Calculated properties

the reaction Ir(acac)3* → Ir(acac)2* + acac* on Ir(211) precovered with 1.1 acac per nm², 1.82 nm² cell, acac: acetylacetonate by rev-vdW-DF2 (remark: this method missed its lab check on clean surfaces' barriers; DFT didn't follow the whole path) → reaction barrier measured from the adsorbed reactant 1.23 eV
elementary step TiF3* → TiF2* + F* at the Si/Ti-terminated (0001) surface of Ti5Si3 by optB88-vdW//rev-vdW-DF2 (remark: the same calculation in rev-vdW-DF2 missed its lab check; the program warned about an electronic state) → reaction barrier measured from the adsorbed reactant 0.59 eV
loss of CH3 from adsorbed Al(CH3)2Cl, giving Al(CH3)Cl* and CH3*, on Al-terminated RuAl(100) already carrying 6.5 CH3 per nm², surface cell area 1.07 nm² by RPBE//rev-vdW-DF2 (remark: an adsorbed state may be short-lived; the saddle has no imaginary mode on a rigid slab; the layer rearranges into a higher form than its reference, and a lower one may exist; the reactant is unbound in this method, so this means little) → reaction barrier measured from the adsorbed reactant 2.78 eV
the reaction Rh(acac)(cod)* → Rh(CH3C(O)CHC(CH2)O)(cod)* + H* on Rh(211) precovered with 1.1 acac per nm², 1.78 nm² cell, acac: acetylacetonate, cod: 1,5-cyclooctadiene by RPBE//rev-vdW-DF2 (remark: the reactant is unbound in this method, so this means little) → reaction barrier measured from the adsorbed reactant 0.52 eV
reaction Ni(acac)2* → Ni(acac)* + acac* on Al-terminated Ni2Al3(10-11), acac: acetylacetonate by rev-vdW-DF2 (remark: this method missed its lab check) → reaction barrier measured from the adsorbed reactant 0.15 eV, transition-state energy referenced to the vapor-phase reactant -5.36 eV
splitting of adsorbed SiHCl3 into adsorbed SiCl3 and one hydrogen adatom on Si-terminated TaSi2(10-12) with silicon predeposited at an areal density of 11.8 atoms/nm², surface cell area 1.53 nm² by optB88-vdW//rev-vdW-DF2 (remark: the same calculation in rev-vdW-DF2 missed its lab check on clean surfaces' barriers) → reaction barrier measured from the adsorbed reactant 0.80 eV, transition-state energy referenced to the vapor-phase reactant 0.20 eV
the reaction MoO2(acac)2* → MoO2(CH3C(O)CHC(CH2)O)(acac)* + H* on Mo(321) precovered with 7.8 O per nm², 1.67 nm² cell, acac: acetylacetonate by r2SCAN+rVV10//rev-vdW-DF2 (remark: the same calculation in rev-vdW-DF2 missed its lab check on clean surfaces' barriers) → reaction barrier measured from the adsorbed reactant 0.49 eV, transition-state energy referenced to the vapor-phase reactant -3.85 eV
AlFI–F bond-breaking step AlF2I* → AlFI* + F* on Al-terminated D023-ZrAl3(110) by r2SCAN+rVV10//rev-vdW-DF2 (remark: the same calculation in rev-vdW-DF2 missed its lab check) → reaction barrier measured from the adsorbed reactant 0.60 eV, transition-state energy referenced to the vapor-phase reactant -2.05 eV
Ru(CH3)(CO)2* fragmentation step giving Ru(CO)2* + CH3* on an Ru(0001) slab by optB88-vdW//rev-vdW-DF2 (remark: the same calculation in rev-vdW-DF2 missed its lab check; a ligand is bound by another atom than usual) → reaction barrier measured from the adsorbed reactant 0.32 eV
reaction MoOCl4* → MoOCl3* + Cl* on Si-terminated tetragonal MoSi2(112) precovered with 3.2 N(CH3)2 per nm², surface cell area 1.24 nm² by RPBE//rev-vdW-DF2 (remark: the barrier may be too high, as the path starts above the reactants' lowest state; the surface itself rearranges) → reaction barrier measured from the adsorbed reactant 0.60 eV, transition-state energy referenced to the vapor-phase reactant 0.32 eV, change in apparent activation energy relative to the clean surface, both measured from the gas phase 1.80 eV
the reaction SiHI2* → SiHI* + I* on Ru/Si-terminated CsCl-type RuSi(110) precovered with 14.4 Si per nm², 0.97 nm² cell by optB88-vdW//rev-vdW-DF2 (remark: the same calculation in rev-vdW-DF2 missed its lab check on clean surfaces' barriers) → reaction barrier measured from the adsorbed reactant 0.40 eV, change in apparent activation energy relative to the clean surface, both measured from the gas phase 1.04 eV
ligand-loss step in which adsorbed Al(CH3CH(CH2)CH3)(Cp) sheds its CH3CH(CH2)CH3 ligand, which stays adsorbed, leaving Al(Cp)*, on the NiAl(100) surface terminated by Al by r2SCAN+rVV10//rev-vdW-DF2 (remark: the same calculation in rev-vdW-DF2 missed its lab check; an adsorbate's ring lies on the surface, and has nearly left its metal) → reaction barrier measured from the adsorbed reactant 0.46 eV
reaction Al(CH3CH(CH2)CH3)Cl2* → Al(CH3CH(CH2)CH3)Cl* + Cl* on Al/Cu-terminated η2-CuAl(001) (axes b < c < a) by r2SCAN+rVV10//rev-vdW-DF2 (remark: the same calculation in rev-vdW-DF2 missed its lab check) → reaction barrier measured from the adsorbed reactant 0.70 eV, transition-state energy referenced to the vapor-phase reactant -1.70 eV
cyclo[C(CH3)(SiCl2)CHCHCHCH]* → cyclo[C(CH3)(SiCl)CHCHCHCH]* + Cl* on the Si-terminated ZrSi2(021) surface (axes c < a < b) by r2SCAN+rVV10//rev-vdW-DF2 (remark: the same calculation in rev-vdW-DF2 missed its lab check) → reaction barrier measured from the adsorbed reactant 0.51 eV
reaction TiCpCl3* → TiCl3* + (Cp)* on Al-terminated Al3Ti(110) precovered with 17.1 Al per nm², surface cell area 1.4 nm² by optB88-vdW//rev-vdW-DF2 (remark: the same calculation in rev-vdW-DF2 missed its lab check on clean surfaces' barriers; the barrier may be too high, as the path starts above the reactants' lowest state; DFT didn't follow the whole path) → reaction barrier measured from the adsorbed reactant 1.32 eV, transition-state energy referenced to the vapor-phase reactant 0.41 eV
the reaction COH* → CO* + H* on Si/Ti-terminated C54-TiSi2(131) (axes a < b < c) by rev-vdW-DF2 (remark: this method missed its lab check) → reaction barrier measured from the adsorbed reactant 0.64 eV